## C₈H₁₀CuN₈O₆ (P1̄)
r2SCAN+rVV10 results
NN N–H separation: 1.01 Å
NN C–H separation: 1.08 Å
NN O–N separation: 1.22 Å
NN C–N separation: 1.32 Å
NN Cu–N separation: 1.97 Å

## PaOTeI (R3m)
r2SCAN+rVV10 results
VB1–VB2 splitting: 0.00 eV

## FeAgCaF₆ (P4₂nm)
r2SCAN+U results
hole effective mass m_h* in the (001) plane: 3.8 m₀

## NpAuNa₂O₆ (C2/m)
r2SCAN shifted to the HSE06 gap results
calculated absorption threshold measured from the band-gap energy: 0.25 eV
absorption threshold for vertical transitions at α = 10 μm⁻¹: 3.33 eV
direct absorption coefficient at 589 nm: 0.00 per μm
maximum theoretical PV efficiency for a 0.5-micrometer-thick absorber (direct absorption only): 15.0 %

## Ir₂MgSc₃ (P4/mmm)
r2SCAN meta-GGA results
imaginary part of the dielectric constant due to interband transitions at 3 eV: 11
imaginary part of the dielectric constant due to interband transitions at 5 eV: 14

## PbCuHgO4 (Imma)
r2SCAN meta-GGA results
V/N: 14 Å³ per atom

## Ca₂CO₃F₂ (Pbcn)
r2SCAN meta-GGA results
electron mass parallel to the c-axis: 2.1 m₀
electron effective mass m_e* along the b direction: 7.4 m₀
effective electron mass in the a direction: 8.3 m₀

## SnMgLa₂ (Fm3̄m)
r2SCAN meta-GGA results
average Bader volume of La: 28.1 Å³
average Bader volume of Mg: 24.1 Å³
average Bader volume of Sn: 42.2 Å³

## ZnNiTe (R3m)
r2SCAN+rVV10 results
wavelength of the dip in R(λ): 410 nm
reflectivity at the bottom of the spectral dip: 27 %

## C₂₆H₂₂N₆ (P1̄)
r2SCAN+rVV10 results
m_e* (12° from [100]): 4.5 m₀
m_e* (24° from [011̄]): 22 m₀
m_e* (7° from [111]): 48 m₀

## AlGaCu₂Se₄ (I4̄2m)
r2SCAN meta-GGA results
in-plane electron effective mass m*_ab: 0.13 m₀
electron mass parallel to the c-axis: 0.16 m₀

## YMgPd2 (P4/mmm)
r2SCAN meta-GGA results
yttrium 4d occupation number per atom: 2.1
occupied Y 4d band centre relative to E_F: -2.51 eV
palladium 4d occupation number per atom: 9.5
occupied Pd 4d band centre relative to E_F: -3.29 eV

## Mn₃Cr₃P₂ (C2)
r2SCAN meta-GGA results
chromium 3d occupation number per atom: 5.1
occupied Cr 3d band centre relative to E_F: -2.25 eV
manganese 3d occupation number per atom: 5.7
occupied Mn 3d band centre relative to E_F: -2.79 eV
phosphorus 3p occupation number per atom: 4.0
occupied P 3p band centre relative to E_F: -5.11 eV

## FeCoB2 (Pmc21)
r2SCAN meta-GGA results
iron 3d occupation number per atom: 6.8
occupied Fe 3d band centre relative to E_F: -2.82 eV
cobalt 3d occupation number per atom: 7.8
occupied Co 3d band centre relative to E_F: -2.34 eV
boron 2p occupation number per atom: 2.7
occupied B 2p band centre relative to E_F: -5.71 eV

## MnAm2SbO7 (Imma)
r2SCAN+U results
electric field gradient V_zz at Mn: 4.11 ×10²¹ V/m²
Mn quadrupolar asymmetry parameter η_Q: 0.46
Mn quadrupolar coupling magnitude: 32.8 MHz
highest zero-field quadrupole resonance frequency of the Mn nuclei: 9.48 MHz
electric field gradient V_zz at Sb: 14.1 ×10²¹ V/m²
Sb quadrupolar asymmetry parameter η_Q: 0.38

## CaPd (Cmcm)
r2SCAN meta-GGA results
average Bader volume of Ca: 14.6 Å³
average Bader volume of Pd: 31.8 Å³